Formula  Case  Method  Remark  Electronic energy of reaction [eV]  ΔG$_{rxn}$ (200 °C, each gas at 1 bar) [eV]  ΔG$_{rxn}$ (300 °C, each gas at 1 bar) [eV]  ΔG$_{rxn}$ (400 °C, each gas at 1 bar) [eV]
reaction Ir(hfac)(CO)2(g) + 1/4 CH3OH(g) → Ir(s) + Hhfac(g) + 9/4 CO(g)  Hhfac: hexafluoroacetylacetone (enol), hfac: hexafluoroacetylacetonate  r²SCAN+rVV10//rev-vdW-DF2  this method missed its lab check, putting depositions too far uphill  1.63  0.01  -0.29  -0.59